Simulation summary

| formula | case | method | remark | result |
|---|---|---|---|---|
| hydroxylated β-Ga2O3(010) with 5.8 terminal and 5.8 bridging OH/nm² | reaction O-H* + In(NMe2)3 → O-In(NMe2)2* + HNMe2 (first ligand exchange), periodic surface cell, 1.37 nm² | rev-vdW-DF2//r²SCAN+rVV10 | r2SCAN+rVV10 missed its lab check on barriers; a barrierless path may exist; a more strongly bound state lies off this path | Ea (relative to the adsorbed state) 0.24 eV |
| Y substituting for B in free-standing single-layer h-BN | - | dielectric-dependent range-separated hybrid r²SCAN | the electrons may not be bound; the conduction band edge is a weakly bound state; such values missed their lab check | (0/-1) acceptor level below the conduction band 1.77 eV |
| HBr adsorbed on fluorinated bixbyite In2O3(111) with 10.1 F per nm² | molecularly adsorbed at 0.56 per nm² | HSE06-D3//r²SCAN+rVV10 | not checked against measurements; one of several forms of this termination; at best metastable, as a reacted form is lower in r2SCAN+rVV10 | Ead (negative values indicate attraction to the surface) -0.57 eV |
| OH-terminated α-cristobalite SiO2(101) with 4.9 single Si-OH groups per nm² | band of the bend of OH bonded to Si (mixed with the Si-O stretch of OH bonded to Si; motion of the slab's own bonds; the higher in wavenumber of 2 such; one mode per cell) at the reacting site before the step O-SiMe3* + AlMe2(OiPr) → O-AlMe(OiPr)* + SiMe4 (earlier: SiMe3(NMe2) binds at O-H and loses NMe2 as HNMe2), supercell cross-section 1.6 nm² | r²SCAN+rVV10 | not checked against measurements | IIR per cell (E ⊥ surface) 0.2 km/mol |